Simulation summary

Na substituting for Ba (site 2 of 3) in Ba4Ta2O9 [P63/m] (1 in 8) was studied in PBEsol, where its substitution energy equals 3.87 eV.
Within LDA, copper(II) metasilicate (CuSiO$_{3}$) [Pmma] (remark: not the ground state) is found to have a largest on-site spin moment of 0.599 μ_B.
Cobalt substituting for nickel in NiBiTe [Pmn2$_{1}$] (substitution level 1/8) was studied in r²SCAN+rVV10, where its substitution energy equals 0.39 eV.
Within LDA, the (11-20) surface of LuScO2 [R-3m] (3.5 Å film) is found to have a calculated E$_{g}$ of 0.00 eV.
A neutral interstitial hydrogen atom in K$_{3}$CoN$_{6}$O$_{12}$ [Fm-3] (44-atom supercell) was studied in PBEsol, where its net spin magnetization integrated over the cell equals 1 μ_B and its largest on-site spin moment equals 0.222 μ_B.
The neutral barium vacancy in BaYF$_{5}$ [P4/mmm] (28-atom supercell) was studied in WC, where its net spin magnetization integrated over the cell equals 1.976 μ_B and its largest on-site spin moment equals 0.290 μ_B.
Within PBEsol, Ga$_{6}$N$_{3}$PAs$_{2}$ [P31m] is found to have a density of states N(E) averaged over approximately E$_{F}$ ± 0.4 eV of 0.117 states/eV per atom.
Within HSE06, MnIn$_{2}$S$_{2}$Se$_{2}$ [C2] is found to have a calculated widest gap in the density of states around E$_{F}$ of 2.002 eV, a calculated HOMO-LUMO energy gap ΔE$_{HL}$ of 2.002 eV and a largest on-site spin moment of 4.455 μ_B.
the zircon-type ytterbium vanadate(100) surface (slab thickness = 7.0 Å) was studied in PBEsol, where its average nearest-neighbor distance equals 1.783 angstrom, its distance between the top and bottom atomic planes of the slab equals 6.024 angstrom and its shortest nearest-neighbor distance equals 1.662 angstrom.
ZrAgAl [P-62m] was studied in PET-OMAD-S (machine-learned potential) (remark: without LO-TO splitting), where its highest Γ-point phonon frequency equals 312 1/cm.
The neutral platinum vacancy in Mg$_{8}$ScPt$_{6}$ [R-3] (30-atom supercell) was studied in r²SCAN, where its density of states N(E) averaged over approximately E$_{F}$ ± 0.4 eV equals 0.377 states/eV per atom.
Within PBEsol, the (112̄0) surface plane of YMn₂Si [R3m] (11.5 Å thick layer) is found to have a work function of 4.03 eV.
InPd$_{4}$Bi$_{3}$ [Imm2] was studied in r²SCAN, where its formation energy from the elements equals -0.34 eV/atom.
FeCoPt$_{6}$Cu$_{8}$ [P-1] was studied in r²SCAN, where its average bond length from Fe to its 12 closest atoms equals 2.637 angstrom.
Within AM05, AgAuSn [F-43m] is found to have a density of states N(E) averaged over approximately E$_{F}$ ± 0.4 eV of 0.382 states/eV per atom.
Copper substituting for zinc (site 1 of 3) in ordered Cd$_{0.5}$Zn$_{0.5}$Te [P1] (substitution level 1/6) was studied in LDA (remark: doubtful: it includes the strain energy of another functional's geometry), where its substitution energy equals 1.07 eV.